Calculated properties

Within DFT-r2SCAN, an O atom (bonded to 3 In and 1 Ga; 2.62 Å from the defect) at an O vacancy holding one H (charge +1; as H on metal; the missing O was bonded to 2 In and 1 Ga; nearest metals Ga at 1.8 Å, In at 2.3 Å, In at 2.4 Å, Ga at 3.3 Å and In at 3.4 Å) in amorphous InGaZnO4 of low density (5.24 g/cm³) (remark: such values missed their lab check; a learned potential made the glass) is found to have a NQCC C_Q for ¹⁷O of -1.78 MHz and an asymmetry ηQ of the quadrupole coupling tensor of 0.83.